First-principles data

| crystal | system | method | dipole moment at R = 0.3 Å [D] | dipole moment at R = 0.35 Å [D] | dipole moment at R = 0.4 Å [D] | dipole moment at R = 0.45 Å [D] | dipole moment at R = 0.5 Å [D] | dipole moment at R = 0.6 Å [D] |
|---|---|---|---|---|---|---|---|---|
| an isolated pair of neutral Cr and Re atoms | lowest electronic state found, positive if the Re end is positive | scalar-relativistic r2SCAN | 0.04 | 0.98 | -1.40 | 0.80 | 1.05 | -0.05 |